{"formula": "orthorhombic Ag₄La", "sg": "Cmcm", "xc": "r2SCAN meta-GGA", "ΔEf [eV/atom]": -0.14}
{"formula": "orthorhombic PdPtZr₂", "sg": "Pmn2₁", "xc": "optB86b-vdW", "remark": "doubtful: it includes the strain energy of another functional's geometry", "ΔEf [eV/atom]": -0.90}